Simulation summary

crystal; symmetry; theory; energy offset between the first and second valence bands [eV]
CsO8PmSe2; P-3; r²SCAN; 0.00
CsGeLaS4; P21/m; r2SCAN+rVV10; 0.20
La3O12Y5; P1; r²SCAN; 0.02
In4AsP3; Amm2; r2SCAN+rVV10; 0.00
BiO3Sb; C2/c; r²SCAN; 0.28
Na4PbS6Si2; C2; r²SCAN; 0.81
AgIrS2; P63/mmc; r²SCAN; 0.17
Fr2Li2O4Si; P-1; r²SCAN; 0.01